## germanium-doped Hf0.75Zr0.25O2, monoclinic P21/c polymorph, 6.25% cation-site doping, zero pressure, one Hf23Zr7Ge2O64 SQS
DFT (PBEsol) results
remark: not checked against measurements
shortest axis of the pseudocubic unit cell: 5.090 Å
second-longest pseudocubic lattice parameter: 5.138 Å
long-axis lattice parameter of the pseudocubic cell: 5.302 Å